Calculated properties

DFT-PBE predicts that ordered Sc0.5Ga0.25Al0.25N [R3m] has a formation enthalpy of -1.2 eV atom⁻¹.
PET-OMat-S (machine-learned potential) predicts that HgZnAs [F-43m] has a lowest zone-centre optic mode frequency (negative when imaginary) of 40.03 cm⁻¹.